DFT results

When a two-dimensional structure of monoclinic TaGaTe4 (space group #10) (thickness of 3 layers) is calculated with PBE+rVV10L, the N(E) within ~0.2 eV of EF is 0.487 states/eV per atom.